1. reaction Ru(CH2CHCHCH2)(PhEt)* + O* → Ru(PhEt)* + CH2CHCHCH2O* on Ru(0001), PhEt: ethylbenzene: r2SCAN+rVV10//rev-vdW-DF2 (remark: the same calculation in rev-vdW-DF2 missed its lab check; only an estimate, as no saddle converged) activation energy relative to the separately adsorbed reactants 2.04 eV
2. reaction Mo((CH3)3CN)2(N(CH3)2)2* + H* → Mo((CH3)3CN)2(N(CH3)2)* + HN(CH3)2* on Mo(110) precovered with 9.1 H per nm², simulation cell of 1.75 nm² in the surface plane: optB88-vdW//rev-vdW-DF2 (remark: the same calculation in rev-vdW-DF2 missed its lab check on clean surfaces' barriers; the barrier may be too low, as DFT didn't follow the whole path; DFT didn't follow the whole path) activation energy relative to the separately adsorbed reactants 1.40 eV
3. step in which adsorbed CH₂CHCCH and adsorbed O react to give adsorbed CHCHCCH and adsorbed OH on Rh(211): r2SCAN+rVV10//rev-vdW-DF2 (remark: the same calculation in rev-vdW-DF2 missed its lab check; the slab's lower magnetic state isn't used) activation energy relative to the separately adsorbed reactants 1.27 eV
4. step in which adsorbed Ir(CH₂CHCHCH₂) and adsorbed O react to give adsorbed Ir(CH₂CHCCH₂) and adsorbed OH on Ir(111): RPBE//rev-vdW-DF2 activation energy relative to the separately adsorbed reactants 1.98 eV